DFT-PBEsol gives the neutral nitrogen vacancy (VN) (site 1 of 6) in Al2ScN3 (space group Cm) (36 atoms/cell) a net spin magnetic moment per cell of 1 μB and a maximum local spin moment of 0.082 μB.
v2-sregTM predicts that Co6Ni7Cu (space group P3m1) has a density of electronic states g(E) within roughly 0.4 eV on either side of the Fermi level of 1.004 states/eV per atom, a spin polarisation of the electronic states near the Fermi level of -67.47 % and a maximum local spin moment of 1.808 μB.
DFT-r2SCAN gives Zr2CuGe4 (space group Cmcm) a cell volume per atom of 17.2 Å³/atom.
DFT-PBEsol predicts that a ScSeS(001) slab (space group C2/m) (5.0 Å thick) has an ionization potential (IP) of 5.14 eV.
r2SCAN+D3(BJ) predicts that bismuth at the selenium position (BiSe) (next to 2 Ti and 1 Zr) in TiZrSe4 (space group P2/m) (25% Bi-doped) has a cell parameter a of 6.553 Å, a b of 3.613 Å, a unit-cell edge length c of 6.315 Å, an avg. dopant–NN distance (3 neighbors) of 3.006 Å and a change in cell volume per atom of 5.257 %.
optB88-vdW predicts that Bi2Nb9S16 (space group C2/m) (well-separated dopants) (remark: doubtful: it includes the strain energy of another functional's geometry) has a defect–defect interaction energy (negative if attractive) of 0.101 eV.
BLYP gives the (11-20) surface of La2YSc (space group R3m) (3.5 Å film) a density of electronic states g(E) within roughly 0.2 eV on either side of the Fermi level of 2.569 states/eV per atom.
PET-MAD-S 1.6 (machine-learned potential) predicts that the neutral antimony vacancy (VSb) in Pt5LaSb (space group P-1) (pure-element reservoirs, 42-atom supercell) has a formation energy of 2.22 eV.